DFT results

crystal & space group & case & theory & EA [eV] \\
\hline
LaCoN3 & C2/m & (010) surface, 8.0 Å film & HISS & 1.96 \\
wurtzite-derived Mg$_{2}$SbN$_{3}$ & - & (110) face, 10.2 Å thick film & HISS+SOC & 3.61 \\
BaLaFeO4 & I4mm & (100) surface, 3.8 Å film & DFT (PBEsol) & 3.07 \\
orthorhombic CdHg$_{4}$SSe$_{4}$ & Imm2 & (010) face, 6.5 Å thick film & HSE06 hybrid DFT & 4.40 \\